{"compound": "h-boron nitride", "system": "V_B defect, at the measured lattice, charge -1, spin 1, about D3h symmetry, nucleus: B with 3 N at 1.40 to 1.47 Å, 1.4 Å from the atom with the most spin, mean of 6 alike", "method": "PBEsol on HSE06 geometries", "isotropic component of the boron-11 hyperfine interaction [MHz]": 1.35, "dipolar hyperfine coupling T of ¹¹B (A∥ = a_iso + 2T) [MHz]": 2.69, "¹¹B quadrupolar coupling constant CQ [MHz]": 3.24, "N↑ − N↓ in the atom's Voronoi cell [electrons]": 0.009}
{"compound": "diamond cubic silicon", "space_group": "Fd-3m", "system": "(C_i + B_Si) complex, charge 0, spin 1/2, about C2v symmetry, nucleus: B with 1 C at 1.47 Å and 2 Si at 2.04 Å, part of the defect, 1.47 Å from the atom with the most spin", "method": "HSE06 hybrid DFT", "remark": "in a test radical the isotropic part was over 25% off the all-electron value", "isotropic component of the boron-11 hyperfine interaction [MHz]": -30.0, "dipolar hyperfine coupling T of ¹¹B (A∥ = a_iso + 2T) [MHz]": -1.75}
{"compound": "alpha-quartz SiO2", "space_group": "P3221", "system": "As on Si's site next to B on Si's site, charge +1, spin 1/2, about C1 symmetry, nucleus: B with 4 O at 1.38 to 1.51 Å, part of the defect, 1.49 Å from the atom with the most spin", "method": "r²SCAN on HSE06 geometries", "remark": "HSE06, which gave the structure, may spread the hole too far; in a test radical the isotropic part was over 25% off the all-electron value", "isotropic component of the boron-11 hyperfine interaction [MHz]": -20.3, "dipolar hyperfine coupling T of ¹¹B (A∥ = a_iso + 2T) [MHz]": -2.28}
{"compound": "4H-SiC", "space_group": "P63mc", "system": "B on Si's site next to B on Si's site, 4H polytype, charge -1, spin 1/2, on the hexagonal site of Si and the hexagonal site of Si, about C1 symmetry, nucleus: B with 3 C at 1.65 to 1.66 Å, part of the defect, 2.5 Å from the atom with the most spin", "method": "PBEsol on HSE06 geometries", "isotropic component of the boron-11 hyperfine interaction [MHz]": 2.06, "dipolar hyperfine coupling T of ¹¹B (A∥ = a_iso + 2T) [MHz]": 3.06, "¹¹B quadrupolar coupling constant CQ [MHz]": 3.38, "N↑ − N↓ in the atom's Voronoi cell [electrons]": 0.047}